crystal & space group & system & method & ¹⁷O quadrupolar coupling constant CQ [MHz] & net unpaired spin inside the atomic Voronoi polyhedron [electrons] \\
\hline
alpha-quartz SiO₂ & P3₂21 & pair made of an As-on-Si substitution and interstitial F, charge +1, spin 1/2, about C1 symmetry, nucleus: O with 2 Si at 1.59 to 1.61 Å, 4.11 Å from the atom with the most spin & r²SCAN on HSE06 geometries & -4.87 & 0.017 \\